First-principles data

formula  space group  system  theory  remark  result
W2Si3C5  Imm2, #44  -  r²SCAN  -  density of states within about 0.4 eV of the Fermi level 0.320 states/eV per atom
Ca-Mg compound Ca5Mg  P-62m, #189  neutral point defect Ca(Mg), 36-atom simulation cell  r²SCAN+D3(BJ)-ATM  -  density of states within about 0.4 eV of the Fermi level 1.083 states/eV per atom
Yb-Cu-Cd compound Yb5Cu2Cd  I4/mcm, #140  neutral point defect Cd(Yb) (14-fold site), 32-atom simulation cell  N12  doubtful  density of states within about 0.4 eV of the Fermi level 0.594 states/eV per atom
LiLaGe2  Pnma  neutral Li vacancy, 32-atom cell  r²SCAN  -  density of states within about 0.4 eV of the Fermi level 0.248 states/eV per atom
Mg2LaAs2 (magnesium lanthanum arsenide)  P-3m1, #164  -  r²SCAN  -  density of states within about 0.4 eV of the Fermi level 0.349 states/eV per atom
Mg3Ru  I4/mmm  neutral Ru vacancy, 32-atom cell  r²SCAN  -  density of states within about 0.4 eV of the Fermi level 0.508 states/eV per atom
Zr3NiCu2Al3  P31m  -  PBEsol  -  density of states within about 0.4 eV of the Fermi level 0.583 states/eV per atom
Sn3Ge4 (tin germanide)  R-3m, #166  -  r²SCAN  -  density of states within about 0.4 eV of the Fermi level 0.045 states/eV per atom
TaMo3Ge4Si4  Pm, #6  -  r²SCAN+rVV10  -  density of states within about 0.4 eV of the Fermi level 0.200 states/eV per atom
MgCr6P4 (magnesium chromium phosphide)  P-6m2, #187  -  LDA  -  density of states within about 0.4 eV of the Fermi level 0.995 states/eV per atom; spin polarisation near the Fermi level -4.58 %; largest spin moment on one atom 0.689 μB
Pt-Sn compound Pt5Sn  C2/m, #12  -  HSE03  -  density of states within about 0.4 eV of the Fermi level 0.620 states/eV per atom
Ba-Ag-Sn compound Ba2Ag3Sn5  C222, #21  -  r²SCAN  -  density of states within about 0.4 eV of the Fermi level 0.343 states/eV per atom